Task: estimate the GGA-PBE result for InPtLa2 in Fm-3m.
Answer: calculated density 8.75 g/cm³, E_compound − E_competing phases 208 meV atom⁻¹, cohesive energy 4.73 eV per atom and D(E_F) 0.93 per eV per atom

Q: What does r2SCAN meta-GGA give for SmPdAu2 in P4/mmm?
A: The calculated density is 13.67 g/cm³ and the D(E_F) is 0.454 per eV per atom.

Q: What does r2SCAN meta-GGA give for chrysoberyl (beryllium aluminate)?
A: The calculated density is 3.71 g/cm³, the E_compound − E_competing phases is -16 meV atom⁻¹ and the cohesive energy is 6.42 eV per atom.
As measured, BeAl2O4 (Pnma) has a density of 3.69 g/cm³ (theoretical density).

Task: estimate the r2SCAN+rVV10 result for NiBeF6 in P-1.
Answer: calculated density 3.64 g/cm³, E_compound − E_competing phases 21 meV atom⁻¹ and cohesive energy 4.07 eV per atom

Q: What does r2SCAN+rVV10 give for PdNiO4 in P2/m?
A: The calculated density is 5.98 g/cm³ and the cohesive energy is 4.13 eV per atom.

Q: What does GGA-PBE give for RhNb in Pmma?
A: The calculated density is 10.23 g/cm³, the E_compound − E_competing phases is 5 meV atom⁻¹, the cohesive energy is 6.78 eV per atom and the D(E_F) is 0.91 per eV per atom.

Q: What does DFT-LDA give for SnGa2Pd2Mg in R3m?
A: The calculated density is 7.48 g/cm³ and the D(E_F) is 0.38 per eV per atom.

Task: estimate the r2SCAN meta-GGA result for AlPd2La in Pnma.
Answer: calculated density 7.84 g/cm³, E_compound − E_competing phases -8 meV atom⁻¹, cohesive energy 4.84 eV per atom and D(E_F) 0.47 per eV per atom

Task: estimate the r2SCAN meta-GGA result for UNi2As2 in P4/nmm.
Answer: calculated density 10.38 g/cm³, E_compound − E_competing phases 24 meV atom⁻¹, cohesive energy 4.78 eV per atom and D(E_F) 0.52 per eV per atom

Q: What does r2SCAN meta-GGA give for YNb3O3 in Pm-3m?
A: The calculated density is 7.64 g/cm³, the E_compound − E_competing phases is 506 meV atom⁻¹, the cohesive energy is 6.40 eV per atom and the D(E_F) is 0.74 per eV per atom.

Q: What does r2SCAN meta-GGA give for Cu2BaTe2 in Pnma?
A: The calculated density is 6.67 g/cm³, the E_compound − E_competing phases is 28 meV atom⁻¹ and the cohesive energy is 3.74 eV per atom.

Task: estimate the r2SCAN meta-GGA result for CuThSi in P63/mmc.
Answer: calculated density 8.85 g/cm³, E_compound − E_competing phases -58 meV atom⁻¹, cohesive energy 5.52 eV per atom and D(E_F) 0.80 per eV per atom